Simulation summary

According to ωB97X-D3(BJ), gaseous GaH2Br⁺ (doublet, cation of: bromodihydridogallium) has a harmonic wavenumber (mode 1 of 6 in ascending order) of 166 cm-1, a harmonic wavenumber (mode 2 of 6 in ascending order) of 308 cm-1, a harmonic wavenumber (mode 3 of 6 in ascending order) of 631 cm-1, a harmonic wavenumber (mode 4 of 6 in ascending order) of 674 cm-1, a harmonic wavenumber (mode 5 of 6 in ascending order) of 2123 cm-1 and a harmonic wavenumber (mode 6 of 6 in ascending order) of 2172 cm-1.

At the CCSD(T)//ωB97X-D3(BJ) level, gaseous Al(MeCp) (name: (methylcyclopentadienyl)aluminium) (remark: not checked against measurements) shows a vertical ionization energy of 7.84 eV and an adiabatic ionization energy of 7.51 eV.

According to HSE06 on r²SCAN+rVV10 geometries, polar o-HfO2 with 6.25% of the cations replaced by Sc and 1.56% of the O sites left vacant as compensation ((001) epitaxial film, biaxial strain of -3%, alloy modelled by one Hf30Sc2O63 SQS, spatially uniform switching by oxygen transit through the metal planes, via Pbcm) has a computed band gap (at the transition state) of 4.79 eV.

According to ωB97X-D3(BJ), the gas-phase reaction Si(CH3)3(NHSi(CH3)3) + SiH3OH → Si(CH3)3(OSiH3) + Si(CH3)3(NH2) (second reactant: a molecular model of a lone silanol, in its smallest model; surface modeled: silica) has a Si-N distance (reacting bond in the first reactant) of 1.73 Å, a Si-N Mayer bond order (reacting bond in the first reactant) of 1.08, a Hirshfeld charge on the Si at the reaction site in the first reactant of 0.42 e, a H-O distance (reacting bond in the second reactant) of 0.96 Å and a H-O Mayer bond order (reacting bond in the second reactant) of 0.94.

At the HSE06 on r²SCAN geometries level, an H atom (neighbours Zn at 1.66 Å (which has 3 O), Zn at 1.74 Å (3 O), Zn at 2.12 Å (3 O); nearest O at 2.80 and 2.83 Å) at an O vacancy holding one H (charge +1; as H on metal; the missing O was bonded to 1 Ga and 3 Zn; nearest metals Zn at 1.5 Å, Zn at 2.1 Å, Zn at 2.1 Å, Ga at 2.4 Å and Zn at 3.4 Å) in a-GaZnO (Ga:Zn = 1:5) (remark: such values missed their lab check, which had only other elements; a learned potential made the glass; the sign means little, as η is near 1) shows a quadrupole coupling C_Q of ²H of -0.047 MHz and a field-gradient asymmetry η of 0.90.

According to scalar-relativistic CCSD(T), the isolated neutral Rh–Au diatomic system (energies in the center-of-mass system, classical scattering by the repulsive branch of the lowest state identified) (remark: not checked against measurements) has a momentum-transfer cross section (at 100 eV) of 5.33 Å².

At the r²SCAN+rVV10 level, the etch step (*O)3Si(OH) + H2O(g) + H2O(g) → (*O)2Si(OH)2 + *OH + H2O(g) (H2O breaking the Si-O back bond, with a second H2O as the proton's relay) on a-SiO2 surface with OH coverage of 4.1 nm⁻² (reacting Si initially has O nearest neighbors at 1.60, 1.63, 1.64 and 1.64 Å and loses its bond to the one at 1.64 Å, 1.45 nm² cell) (remark: this method missed its lab check on barriers; a higher saddle may lie on the way; one patch of a glass that a learned potential made; one site of one small amorphous model; the surface is metastable, as it has a lower form) shows an activation barrier (from the adsorbed state) of 1.43 eV, a transition-state energy (relative to the separated reactants) of 0.00 eV and a reverse barrier (from the adsorbed products) of 1.02 eV.

At the r2SCAN level, a Cu-on-B substitution in TiB<sub>2</sub> (P6/mmm) (remark: not checked against measurements; may not be converged with the cell's size) shows a solution energy (against bulk Cu and bulk B) of 3.53 eV.

At the LC-ωPBE-D3(BJ)/SMD//B3LYP-D4 level, the aqueous cleavage of the Ge-S bond of Ge(OH)3-SGeH3 (a cluster model of sulfur-passivated germanium) by H2O2 (keeping its O-O bond) (3 added explicit waters, c(etchant) = 1 mol/L, along the associative path) (remark: this method missed its lab check) shows a Gibbs energy of the product complex relative to the separated reactants (25 °C) of 54.6 kJ/mol.

According to LC-ωPBE-D3(BJ)/SMD//B3LYP-D4, the aqueous reaction between the HF2⁻ anion and Si(OH)F2-CH2SiH3 (a cluster analogue of SiC or SiCO) that breaks the Si–C linkage (3 added explicit waters, c(etchant) = 1 mol/L, along the associative path) (remark: this method missed its lab check; the change with temperature is unreliable; B3LYP-D4 and ωB97M-V disagree, so the saddle may be misplaced) has a log10 of the Eyring rate per bond in s⁻¹ (80 °C, 1 mol/L of etchant) of -6.1.

According to ωB97X-D3(BJ), the gas-phase WOCl4 + Al(CH3)3 ligand-exchange product complex before dissociation into WO(CH3)Cl3 and Al(CH3)2Cl (in the singlet electronic state) has a Al-Cl distance (bond that the reaction forms) of 2.25 Å and a Al-Cl Mayer bond order (bond that the reaction forms) of 0.69.

According to ωB97M-V//ωB97X-D3(BJ), gaseous GeCl2(OiPr) (name: dichloro(isopropoxo)germanium) has a Cl 3p share of the extra electron's orbital in the relaxed anion of 36 %, a Ge 4s share of the extra electron's orbital in the relaxed anion of 28 %, a Ge 4p share of the extra electron's orbital in the relaxed anion of 26 %, a O 2p share of the extra electron's orbital in the relaxed anion of 5 % and a root-mean-square radius of the extra electron's orbital in the relaxed anion of 2.1 Å.

At the r²SCAN + T-matrix and Boltzmann transport level, interstitial F in beta-Ga2O3 (C2/m) (charge -1, no free-carrier scattering, averaged over directions) (remark: this method missed its lab check on dopants that give free carriers; the defect's scattering is probably a little low) shows a threshold defect concentration (lowering the lattice thermal conductivity at 300 K by 10%) of 6.7e+19 cm⁻³.

At the r2SCAN level, Bi substituting for Cu at the Σ5 (210)[001] symmetric tilt grain boundary in fcc Cu (one Bi atom per 0.14 nm² of boundary, pulled along its normal at 0 K with the lateral lattice held, 30-site bicrystal 3.6 Å across at its narrowest with boundaries 12 Å apart, strain counted from the clean bicrystal's length) (remark: not fully relaxed) shows a radius of the largest void, to the nearest nucleus (at 21% strain) of 2.7 Å and a largest lateral slip between neighbouring atoms (at 21% strain) of 0.6 Å.

According to r2SCAN, Ru on Al's site paired with one Al vacancy in Ru2Al3 (I4/mmm) (remark: not checked against measurements; its lowest form is Ru vacancy plus 2 × Ru on Al's site; uses lower magnetic states in which it wasn't relaxed) has a binding energy (positive if they attract) (Ru vacancy and 2 × Ru on Al's site) of 2.03 eV.

At the transition-state theory on r²SCAN+rVV10 (no better than guessing on published processes) level, the initial uptake of (diisopropylamino)silane after the inhibitor (dimethylamino)trimethylsilane (100 Pa; a full layer wherever it stays) on bare Mo(110) versus amorphous Si3N4 with surface densities of 4.3 nm⁻² NH2 and 4.3 nm⁻² NH (at 10 Pa precursor) (remark: this method missed its lab check on sticking probabilities; first steps on ideal surfaces, not a film's selectivity; one patch of a glass that a learned potential made; the slab has a lower form; this approach missed its lab check on selectivity; uptake on Mo(110) may be too high; uptake on Si3N4 may be too low) shows a log10 of the uptake rate on Mo(110) over that on Si3N4 (150 °C) of 12.6, a log10 of the uptake rate on Mo(110) over that on Si3N4 (250 °C) of 11.4 and a log10 of the uptake rate on Mo(110) over that on Si3N4 (350 °C) of 10.6.

According to rev-vdW-DF2 on r²SCAN+rVV10 geometries, the reaction Si-N + H2 → Si-H + H-N of one molecule with one Si-N bond in hydrogenated silicon nitride glass (SiN:H, H atomic fraction 20%) represented by Si44N62H26 (for cleavage of one 1.78 Å bond chosen for its low final-state energy, with attack on Si bound to 4 N and the leaving N bridging 3 Si at 124° and 124° to the cleaved bond) (remark: not checked against measurements; the glass is a bond-switching model) has an energy of the molecule beside the bond before it reacts (relative to the free gas and the empty glass) of 0.09 eV.

At the ωB97M-V//ωB97X-D3(BJ) level, gaseous SbF5 (name: antimony pentafluoride) shows a F 2p share of the extra electron's orbital in the relaxed anion of 42 %, a Sb 5s share of the extra electron's orbital in the relaxed anion of 34 %, a Sb 5p share of the extra electron's orbital in the relaxed anion of 18 %, a share of the extra electron's orbital in the relaxed anion that lies outside the free atoms' occupied shells of 4 % and a root-mean-square radius of the extra electron's orbital in the relaxed anion of 1.8 Å.

At the HSE06 level, the hydrogen-iron pair (H_i–Fe_Ga) in GaN (charge 0, spin 2, about Cs symmetry, nucleus: Ga with 4 N at 1.93 to 1.96 Å, 2.75 Å from the atom with the most spin, mean of 2 alike) (remark: the isotropic part lacks core polarization) shows a principal ⁶⁹Ga hyperfine value (smallest in size) of 3.79 MHz, a principal ⁶⁹Ga hyperfine value (middle in size) of 4.75 MHz and a principal ⁶⁹Ga hyperfine value (largest in size) of 6.25 MHz.

According to r²SCAN+rVV10, the etch step (*Ge)2(*GeH)GeH + HF(g) + HF(g) → (*Ge)2(*GeH)GeF + HF(g) + H2(g) (HF replacing H, with a second HF as the proton's relay) on H-terminated Ge(100)-(2×1) (one H per dimer atom) (computational cell spanning 1.28 nm² in the surface plane) has a zero-point correction to the activation barrier (from the adsorbed state) of -0.12 eV, a zero-point correction to the transition-state energy (relative to the separated reactants) of 0.00 eV, a zero-point correction to the co-adsorption energy of both molecules before reaction of 0.12 eV and a zero-point correction to the reaction energy (from the separated reactants to the separated products) of -0.12 eV.

At the optB86b-vdW on r²SCAN geometries level, silicon interstitial migration in WC (P-6m2, no. 187) (remark: not checked against measurements) shows a migration barrier (within the (001) plane) of 2.55 eV, a upper bound on the migration barrier (in all three dimensions) of 5.67 eV and a solution energy at the highest saddle (against bulk Si) of 8.22 eV.

At the r2SCAN level, planar-constrained hexagonal h-AlN with 33.3% of the cations replaced by Yb (zero pressure, one Al32Yb16N48 SQS) (remark: not checked against measurements) shows a lattice constant a of 3.500 Å and a lattice constant c of 4.486 Å.

At the RPBE on rescaled rev-vdW-DF2 geometries level, inward diffusion of O at the Si-terminated tetragonal MoSi2(112) surface (the most weakly bound atom of an adsorbed layer of 4.8 O atoms/nm² (4 per cell), with the others left on the surface, from its most stable site on the surface to that up to 2.15 Å deep) (remark: not checked against measurements; a lower route may have been missed) shows an overall barrier (without zero-point energy) of 2.68 eV.

At the RPBE + Boltzmann transport with electron-phonon scattering level, CrB-type SrGe (c < a < b setting) (remark: the same calculation in r2SCAN missed its lab check) shows a phonon-limited resistivity at 295 K (along a) of 39.9 μΩ cm, a phonon-limited resistivity at 295 K (along b) of 93.3 μΩ cm, a phonon-limited resistivity at 295 K (along c) of 22.9 μΩ cm, a phonon-limited resistivity at 295 K (from the conductivity's mean over directions) of 37.7 μΩ cm and an electron mean free path at 295 K, as ρλ over the phonon-limited resistivity of 8.79 nm.